Q: What does HSE06 on r2SCAN geometries give for an O atom (bonded to 1 In, 2 Ga and 1 Zn; 2.52 Å from the defect) at an O vacancy holding one H (charge +1; as H on metal; the missing O was bonded to 1 In, 1 Ga and 2 Zn; nearest metals Zn at 1.7 Å, Zn at 1.8 Å, Ga at 2.1 Å, In at 3.0 Å and Zn at 3.2 Å) in amorphous InGaZnO$_{4}$ cooled from the melt at 3 K/ps (remark: such values missed their lab check; a learned potential made the glass; includes a lasting rearrangement of the glass)?
A: The quadrupole coupling C_Q of ¹⁷O is -2.90 MHz.

Task: estimate the r²SCAN result for an O atom (of a hydroxyl; neighbours Ga at 1.93 Å (which has 4 O), In at 2.28 Å (6 O); H at 1.010 Å; 1.01 Å from the defect) at interstitial H (charge +1; as a hydroxyl; nearest metals Ga at 2.4 Å, In at 2.7 Å, Ga at 2.8 Å, In at 2.8 Å and In at 2.8 Å) in amorphous In-Ga-Zn oxide (In:Ga:Zn = 4:2:3) (remark: such values missed their lab check; a learned potential made the glass; the sign means little, as η is near 1).
Answer: quadrupole coupling C_Q of ¹⁷O -4.02 MHz and field-gradient asymmetry η 0.96

Q: What does LAK on r2SCAN geometries give for an O atom (bonded to 3 Zn; 2.78 Å from the defect) at an O vacancy holding one H (charge -1; as H on metal; the missing O was bonded to 4 Zn; nearest metals Zn at 1.8 Å, Zn at 1.9 Å, Zn at 2.2 Å, Zn at 2.8 Å and Zn at 3.4 Å) in amorphous In-Zn-O with In:Zn = 1:5 (remark: such values missed their lab check; a learned potential made the glass; it may ionize in a larger cell; metals trap two of the electrons, and in HSE06 such forms are almost never as stable as charge +1)?
A: The quadrupole coupling C_Q of ¹⁷O is 2.98 MHz.